Task: estimate the DFT-PBE result for FeCoF4 (space group Cmmm, orthorhombic).
Answer: ΔE_f -1.8 eV atom⁻¹

Q: What does optB88-vdW give for Hf4VC5 (space group R-3m, rhombohedral) (remark: doubtful: it includes the strain energy of another functional's geometry)?
A: The ΔE_f is -1.0 eV atom⁻¹.

Q: What does PBE+D3(BJ) give for Mo2ReS5Se (space group P3m1, trigonal)?
A: The ΔE_f is -0.7 eV atom⁻¹.

Task: estimate the MACE-MPA-0 (machine-learned potential) result for PdAu6CuIn2 (space group P3m1, trigonal).
Answer: ΔE_f -0.1 eV atom⁻¹

Q: What does DFT-PBE give for Pb5Ge2Si5 (space group P3m1, trigonal)?
A: The ΔE_f is 0.2 eV atom⁻¹.

Q: What does DFT-PBE give for Ga3Al3NAs5 (space group Pmm2, orthorhombic)?
A: The ΔE_f is -0.3 eV atom⁻¹.

Q: What does MACE-MPA-0 (machine-learned potential) give for BaEuRu4Al6 (space group P6/mmm, hexagonal) (remark: doubtful: it relaxed to a cell whose proportions differ from the given one's by over 8%)?
A: The ΔE_f is -0.4 eV atom⁻¹.

Q: What does DFT (LDA) give for Au3TaS2Te2 (space group Cmm2, orthorhombic)?
A: The ΔE_f is -0.3 eV atom⁻¹.

Task: estimate the DFT-r2SCAN result for Ba2TiSiO6 (space group Fm-3m, cubic).
Answer: ΔE_f -3.1 eV atom⁻¹

Task: estimate the WC result for Au2PbPSb (space group Amm2) (remark: doubtful: it includes the strain energy of another functional's geometry).
Answer: ΔE_f 0.2 eV atom⁻¹

Task: estimate the rev-vdW-DF2 result for In8Te2Se3S3 (space group Cm, monoclinic).
Answer: ΔE_f -0.5 eV atom⁻¹

Q: What does MACE-MPA-0 (machine-learned potential) give for delta′-NbN (space group P63/mmc)?
A: The ΔE_f is -1.1 eV atom⁻¹.
As measured, NbN (phase not stated) has a formation enthalpy of -237.7 kJ/mol, or -1.232 eV/atom (298 K).

Q: What does WC give for K2CdHgCl6 (space group P4/mmm) (remark: doubtful: it includes the strain energy of another functional's geometry)?
A: The ΔE_f is -1.3 eV atom⁻¹.

Q: What does MACE-MPA-0 (machine-learned potential) give for Zn2SbTaAs4 (space group Pmm2, orthorhombic)?
A: The ΔE_f is 0.0 eV atom⁻¹.

Q: What does DFT-PBE give for In6P2NAs3 (space group P31m, trigonal)?
A: The ΔE_f is -0.1 eV atom⁻¹.

Task: estimate the DFT-PBE result for GeSc2Se2Te2 (space group I-4m2, tetragonal).
Answer: ΔE_f -1.0 eV atom⁻¹